1. monoclinic RuCo2NiSi8 (P2/m), -2.4% equibiaxial strain in (100): DFT (PBE) DOS within ~0.4 eV of E_F 0.357 states/eV per atom, elastic strain energy 11.17 meV atom⁻¹, mean in-plane normal stress in the tension-positive convention -5.251 GPa
2. Rb4CoAuC4 (P-3m1): DFT (PBEsol) magnetic moment per atom 0.03 μB per atom
3. ScHfMo2Ga2 (Amm2), +3% uniaxial strain along [010], other dimensions held: DFT (PBEsol) (remark: doubtful) elastic strain energy 10.05 meV atom⁻¹
4. B1 YSb, fixed YBi cell: DFT (PBE) (remark: without LO-TO splitting) highest-frequency Γ mode without LO–TO splitting 139 1/cm
5. tetragonal Cs2NaAuCl6 (I4/mmm), +2.4% equibiaxial strain in (110): DFT (PBE) volume per atom 34.0 Å³/atom
6. HgCd4S5 (R3m): Stillinger-Weber (force field) (remark: without LO-TO splitting) highest-frequency Γ mode without LO–TO splitting 380 1/cm
7. monoclinic W2Mo2S5Se3 (Pm), uniaxial strain ε = -1.2% along [100]: GFN1-xTB (tight binding) calculated smallest direct gap 1.548 eV
8. trigonal ZrTa5C6 (P-3m1): DFT (r2SCAN) lattice constant a 3.181 Å, c-axis length 15.60 Å, ρ_calc 12.98 g/cm3, mean nearest-neighbour distance 2.238 Å